Simulation summary

crystal  space group  system  method  result
InGaN2  Pmc21  -1.5% uniaxial strain along [001]  GGA-PBE  first-shell In bond distance (max.) 2.181 angstrom
monoclinic ordered In0.625Ga0.375Te  C2  ε_biax = +1.6% in the (100) plane  GGA-PBEsol  first-shell In bond distance (max.) 3.257 angstrom; strain along the (100) plane normal -0.720 %